According to ωB97X-D3(BJ), gaseous AlHMeCl⁻ (doublet, anion of: chlorohydrido(methyl)aluminium) has a Hirshfeld spin population on the methyl ligand of 0.09 and a Hirshfeld spin population on the Cl atom of 0.06.

At the ωB97X-D3(BJ) level, gaseous SiHMeCl2⁺ (doublet, cation of: dichloro(methyl)silane) shows a Hirshfeld spin population on the methyl ligand of 0.61 and a Hirshfeld spin population on each Cl atom of 0.08.